Simulation summary

With RPBE on r2SCAN+rVV10 geometries, we obtain for single V adatom on a free-standing pristine 1T-PtS2 monolayer (remark: not checked against measurements) a penetration barrier through the sheet from the landing site of 1.88 eV.

Calculations on one Mn atom on free-standing graphene with a six-atom hole (one ring) whose 6 rim atoms each carry one F with rev-vdW-DF2 on r2SCAN+rVV10 geometries (remark: not checked against measurements; the top is a crossing of two electronic states; a trap on the path costs more to leave) yield a penetration barrier through the sheet from the landing site of 1.04 eV.

Calculations on one Sb atom on free-standing monolayer h-BN with a single B vacancy whose 3 rim atoms are replaced by O with RPBE on r2SCAN+rVV10 geometries (remark: not checked against measurements; assumes that the spin changes freely) yield a penetration barrier through the sheet from the landing site of 5.05 eV.

With rev-vdW-DF2 on r2SCAN+rVV10 geometries, we obtain for one Rh atom on a free-standing 1H-MoTe2 sheet with an O impurity on one Te site of the upper surface (remark: not checked against measurements; a trap on the path costs more to leave; from below, a trap on the path costs more to leave) a penetration barrier from above, relative to the landing site of 0.48 eV and a permeation barrier through the sheet from the lower side, relative to the adsorption site where the atom lands of 0.58 eV.

With rev-vdW-DF2 on r2SCAN+rVV10 geometries, we obtain for single Mn atom on suspended single-layer 1T-HfSe2 with one V_Se in the top face (remark: not checked against measurements) a penetration barrier from above, relative to the landing site of 1.11 eV and a permeation barrier through the sheet from the lower side, relative to the adsorption site where the atom lands of 1.40 eV.

With RPBE on r2SCAN+rVV10 geometries, we obtain for one Re atom on free-standing single-layer h-BN with a tetravacancy (one N and its three neighbours) where O replaces each of the 6 rim atoms (remark: not checked against measurements) a penetration barrier through the sheet from the landing site of 2.01 eV.

Calculations on Hf single atom + V_S(top) in free-standing 1H-WS2 monolayer with RPBE on r2SCAN+rVV10 geometries (remark: not checked against measurements) yield a penetration barrier from above, relative to the landing site of 6.59 eV and a permeation barrier through the sheet from the lower side, relative to the adsorption site where the atom lands of 3.18 eV.

Calculations on Na adatom on free-standing 1L 1H-WSe2 with a V_W + 3V_Se defect complex of adjacent sites, cut from the upper face with HSE06+rVV10 on r2SCAN+rVV10 geometries (remark: not checked against measurements; leaving the opening costs more) yield a penetration barrier from above, relative to the landing site of 1.14 eV and a permeation barrier through the sheet from the lower side, relative to the adsorption site where the atom lands of 1.05 eV.

With RPBE on r2SCAN+rVV10 geometries, we obtain for a single Cu adatom on suspended graphene with a tetravacancy made by removing one C atom and its three neighbours, each of its 6 edge atoms terminated by one H (remark: not checked against measurements) a penetration barrier through the sheet from the landing site of 0.97 eV.

Calculations on single Ti atom on freestanding pristine monolayer MoS2 in the 1H phase with HSE06+rVV10 on r2SCAN+rVV10 geometries (remark: not checked against measurements; assumes that the spin changes freely) yield a penetration barrier through the sheet from the landing site of 1.76 eV.

With rev-vdW-DF2 on r2SCAN+rVV10 geometries, we obtain for single Ga atom on freestanding pristine monolayer MoS2 in the 1H phase (remark: not checked against measurements) a penetration barrier through the sheet from the landing site of 5.25 eV.

With r2SCAN+rVV10, we obtain for one Re atom on a free-standing 1H-WSe2 sheet with an isolated W vacancy (remark: not checked against measurements; the atom falls into the opening, which then holds it; leaving the opening costs more) a penetration barrier from above, relative to the landing site of 0.00 eV and a permeation barrier through the sheet from the lower side, relative to the adsorption site where the atom lands of 0.00 eV.